Q: What does r2SCAN+rVV10 give for a slab model of the monoclinic ZrO₂ (010) surface (P21/c, free-standing, 12 cation layers) (clean surface) (remark: not checked against measurements)?
A: The mean cation–O bond length for 2-coordinate O at the surface is 1.99 Å, the average Bader charge on surface O atoms bonded to 2 cations is -1.24 e, the mean cation–O bond length for 4-coordinate O at the surface is 2.24 Å and the average Bader charge on surface O atoms bonded to 4 cations is -1.38 e.

Q: What does r2SCAN+rVV10 give for a freestanding (112)-oriented tetragonal Hf₀.₅Zr₀.₅O₂ (P42/nmc) thin film with a thickness of 8 cation layers (alternating Hf/Zr planes, coverage of 1 O_ads (peroxo) per 37 Å² per side, indexed to a 3.6 × 3.6 × 5.2 Å cell) (remark: not checked against measurements)?
A: The mean cation–O bond length for 2-coordinate O at the surface is 2.02 Å, the average Bader charge on surface O atoms bonded to 2 cations is -1.24 e, the mean cation–O bond length for 3-coordinate O at the surface is 2.10 Å, the average Bader charge on surface O atoms bonded to 3 cations is -1.30 e, the mean bond length of peroxide O bound to 2 cations (at the surface) is 2.21 Å and the mean Bader charge of peroxide O bound to 2 cations (at the surface) is -0.68 e.

Task: estimate the r2SCAN+rVV10 result for a free-standing (111) film of 5 cation layers cut from polar orthorhombic (Pca21) HfO2 (polar axis c, at -1.5% biaxial strain, bare) (remark: not checked against measurements).
Answer: mean M–(μ_2-O) bond distance on the face with negative bound charge 1.98 Å, mean atoms-in-molecules (AIM) charge per O atom bonded to 2 cations at the negative (P−) polar face -1.25 e, mean M–(μ_3-O) bond distance on the face with negative bound charge 2.11 Å, mean atoms-in-molecules (AIM) charge per O atom bonded to 3 cations at the negative (P−) polar face -1.33 e, mean M–(μ_4-O) bond distance on the face with negative bound charge 2.18 Å and mean atoms-in-molecules (AIM) charge per O atom bonded to 4 cations at the negative (P−) polar face -1.33 e

Task: estimate the r2SCAN+rVV10 result for a substrate-free TiO₂ film (tetragonal rutile, P42/mnm) with (001) orientation and 9 layers of cations (clean surface) (remark: not checked against measurements).
Answer: mean cation–O bond length for 2-coordinate O at the surface 1.87 Å and average Bader charge on surface O atoms bonded to 2 cations -1.14 e